Calculated properties

[HSE03] MoWO6 (space group P4mm): calculated largest energy gap near the Fermi level = 0.892 eV, calculated highest occupied to lowest unoccupied eigenvalue gap = 0.892 eV
[PBE] NiPdSi2(010) (space group P21/m), thickness t = 3.4 Å: γ_surf = 1.44 J/m^2